Calculated properties

Task: estimate the r²SCAN result for monoclinic Rb$_2$K(CO$_3$)F (space group C2, monoclinic).
Answer: D$_{calc}$ 3.36 g/cm³, energy relative to the most stable decomposition products 10 meV/atom and cohesive energy 4.56 eV per atom